MoPtNi2 (I4/mmm)
functional: HISS
mean atomic volume: 12.6 Å^3/atom

Ti2Pd2GeSi (R3m), +2.4% biaxial strain in the (0001) plane
functional: TASK
computed bandgap energy: 0.70 eV